Simulation summary

bare Ru(0001), gain peak (mostly the antisymmetric C-H stretch of CH3 bonded to Ga) in the infrared difference spectrum (after less before, reacting groups only, field normal to the surface, 20 cm-1 line width) of the step GaMe3 → GaMe2* + Me*, 1.0 nm² cell
functional: r2SCAN+rVV10
remark: not checked against measurements; the product may have lower forms
IR intensity gain per cell, expressed as a single line of equal peak height: 3.7 km/mol

otherwise H-terminated Si(110), gain peak (mostly the Si-H stretch of SiH bonded to three Si) in the infrared difference spectrum (after less before, reacting groups only, field normal to the surface, 20 cm-1 line width) of the step SiH3CH3(g) → SiH3* + CH3* (at two bonded surface atoms (bare Si and bare Si)), A_cell = 1.3 nm²
functional: r2SCAN+rVV10
remark: not checked against measurements; the product may have lower forms
IR intensity gain per cell, expressed as a single line of equal peak height: 5.2 km/mol

a-SiO2 surface at a coverage of 4.1 OH/nm², gain peak (mostly the O-H stretch of weakly hydrogen-bonded OH bonded to Si) in the infrared difference spectrum (after less before, reacting groups only, field normal to the surface, 20 cm-1 line width) of the step O-H* + SiH3(NiPr2) → O-SiH3* + HNiPr2, A_cell = 1.5 nm²
functional: r2SCAN+rVV10
remark: not checked against measurements; one small patch, and a learned potential made the glass; the product may have lower forms
IR intensity gain per cell, expressed as a single line of equal peak height: 5.0 km/mol

a-InGaZnO4 surface at a coverage of 6.9 OH/nm², gain peak (mostly the O-H stretch of hydrogen-bonded OH bonded to Si) in the infrared difference spectrum (after less before, reacting groups only, field normal to the surface, 20 cm-1 line width) of the step O-SiH2(NEt2)* + H2O → O-SiH2(OH)* + HNEt2 (earlier: SiH2(NEt2)2 binds at O-H and loses NEt2 as HNEt2), A_cell = 1.2 nm²
functional: r2SCAN+rVV10
remark: not checked against measurements; one small patch, and a learned potential made the glass; the product may have lower forms
IR intensity gain per cell, expressed as a single line of equal peak height: 17 km/mol